Calculated properties

r²SCAN run on orthorhombic Pd5PtBi2 in Pbam finished: mean net atomic charge of Pd from Bader analysis = -0.19 e, mean net atomic charge of Pt from Bader analysis = -0.50 e, mean net atomic charge of Bi from Bader analysis = 0.72 e
r²SCAN+rVV10 run on triclinic CH7F5N6O2S in P-1 finished: mean net atomic charge of C from Bader analysis = 1.84 e, mean net atomic charge of H from Bader analysis = 0.47 e, mean net atomic charge of O from Bader analysis = -0.57 e, mean net atomic charge of N from Bader analysis = -0.70 e, mean net atomic charge of S from Bader analysis = 3.61 e, mean net atomic charge of F from Bader analysis = -0.69 e